Within r²SCAN molecular dynamics, one impact of a neutral 50 eV Ar atom on fluorine-terminated silicon (100) in the 2×1 reconstruction (one F at each end of every dimer) (incident along the normal, on a line that passes 1.31 Å from Si 2.5 Å below the top and 0.63 Å from Si 3.9 Å below the top, slab at 0 K, depths below the host's highest atom, negative above it) (remark: one trajectory, not a mean) is found to have a distance of the incident particle from the nearest target atom 0.8 fs into the simulation of 3.23 Å, a distance of the incident particle from the nearest target atom 5 fs into the simulation of 2.77 Å, a distance of the incident particle from the nearest target atom 9.2 fs into the simulation of 2.40 Å, a distance of the incident particle from the nearest target atom 13.4 fs into the simulation of 2.17 Å, a distance of the incident particle from the nearest target atom 17.7 fs into the simulation of 2.16 Å and a distance of the incident particle from the nearest target atom 21.9 fs into the simulation of 2.38 Å.

Within r²SCAN molecular dynamics, one impact of a neutral 48 eV Ar atom on (0001) facet of a graphite crystal (incident along the normal, aimed at a point 0.1 Å from the highest C atom, on a line that passes 0.10 Å from C at the top and 1.36 Å from C at the top, slab at 0 K, depths below the host's highest atom, negative above it) (remark: one trajectory, not a mean) is found to have a distance of the incident particle from the nearest target atom 39.2 fs into the simulation of 2.38 Å, a distance of the incident particle from the nearest target atom 75 fs into the simulation of 2.38 Å, a distance of the incident particle from the nearest target atom 88.9 fs into the simulation of 2.74 Å, a distance of the incident particle from the nearest target atom 102.8 fs into the simulation of 2.79 Å, a distance of the incident particle from the nearest target atom 128.6 fs into the simulation of 3.54 Å and a distance of the incident particle from the nearest target atom 140.9 fs into the simulation of 3.87 Å.

One impact of a neutral 15 eV Ar atom on bare Mo(110) (incident along the normal, on a line that passes 0.87 Å from Mo at the top and 0.84 Å from Mo 2.1 Å below the top, slab at 0 K, depths below the host's highest atom, negative above it) was studied in r²SCAN molecular dynamics (remark: one trajectory, not a mean), where its distance of the incident particle from the nearest target atom 1.3 fs into the simulation equals 4.23 Å, its distance of the incident particle from the nearest target atom 8.9 fs into the simulation equals 3.60 Å, its distance of the incident particle from the nearest target atom 16.6 fs into the simulation equals 2.97 Å, its distance of the incident particle from the nearest target atom 24.3 fs into the simulation equals 2.36 Å, its distance of the incident particle from the nearest target atom 32.9 fs into the simulation equals 1.81 Å and its distance of the incident particle from the nearest target atom 37 fs into the simulation equals 1.72 Å.

One impact of a neutral 15 eV He atom on clean W(100) surface (incident along the normal, on a line that passes 1.65 Å from W at the top and 1.80 Å from W at the top, slab at 0 K, depths below the host's highest atom, negative above it) was studied in r²SCAN molecular dynamics (remark: one trajectory, not a mean), where its distance of the incident particle from the nearest target atom 16.2 fs into the simulation equals 1.17 Å, its distance of the incident particle from the nearest target atom 18.8 fs into the simulation equals 1.50 Å, its distance of the incident particle from the nearest target atom 25.7 fs into the simulation equals 1.78 Å, its distance of the incident particle from the nearest target atom 28.4 fs into the simulation equals 2.26 Å, its distance of the incident particle from the nearest target atom 31.1 fs into the simulation equals 2.69 Å and its distance of the incident particle from the nearest target atom 36.2 fs into the simulation equals 3.75 Å.

Within r²SCAN molecular dynamics, one impact of a neutral 5 eV F atom on pristine (1̄11) facet of m-HfO₂ (incident along the normal, on a line that passes 0.80 Å from O 1.2 Å below the top and 1.59 Å from Hf 1.2 Å below the top, slab at 0 K, depths below the host's highest atom, negative above it) (remark: one trajectory, not a mean) is found to have a distance of the incident particle from the nearest target atom 1.2 fs into the simulation of 3.37 Å, a distance of the incident particle from the nearest target atom 9.8 fs into the simulation of 2.93 Å, a distance of the incident particle from the nearest target atom 18.2 fs into the simulation of 2.51 Å, a distance of the incident particle from the nearest target atom 26.6 fs into the simulation of 1.98 Å, a distance of the incident particle from the nearest target atom 35.6 fs into the simulation of 1.59 Å and a distance of the incident particle from the nearest target atom 41.1 fs into the simulation of 1.67 Å.

One impact of a neutral 6.8 eV Xe atom on bare Pt(111) (incident at 30° from the normal, on a line that passes 0.97 Å from Pt at the top and 1.60 Å from Pt at the top, slab at 0 K, depths below the host's highest atom, negative above it) was studied in r²SCAN molecular dynamics (remark: one trajectory, not a mean), where its distance of the incident particle from the nearest target atom 129.1 fs into the simulation equals 2.89 Å, its distance of the incident particle from the nearest target atom 165.1 fs into the simulation equals 3.10 Å, its distance of the incident particle from the nearest target atom 195.1 fs into the simulation equals 3.39 Å, its distance of the incident particle from the nearest target atom 225.1 fs into the simulation equals 3.73 Å, its distance of the incident particle from the nearest target atom 285.1 fs into the simulation equals 4.39 Å and its distance of the incident particle from the nearest target atom 315.1 fs into the simulation equals 4.63 Å.